| Formula | System | Functional | Remark | Result |
|---|---|---|---|---|
| ferroelectric orthorhombic HfO2 | W_Hf, charge -1, spin 3/2, about C1 symmetry, nucleus: O with 3 Hf at 2.03 to 2.12 Å, 2.79 Å from the atom with the most spin | HSE06 hybrid DFT | the electron may be partly the host's own | isotropic ¹⁷O hyperfine coupling a -10.5 MHz; axial ¹⁷O hyperfine coupling b (A∥ = a + 2b) -1.11 MHz; quadrupole coupling eQVzz/h of ¹⁷O 0.80 MHz; field-gradient asymmetry η 0.88; net spin on the atom (in its Voronoi cell) 0.043 electrons; net s spin on the atom (in its PAW sphere) 0.003 electrons |
| gaseous MoO2H(iPr-amd) | name: (N,N'-diisopropylacetamidinato)hydridodioxomolybdenum | PBE0-D3(BJ)//ωB97X-D3(BJ) | not checked against measurements | vertical ionization energy 8.30 eV; adiabatic ionization energy (the cation is rearranged) 6.12 eV; adiabatic electron affinity 0.98 eV; anion vertical detachment energy 2.21 eV |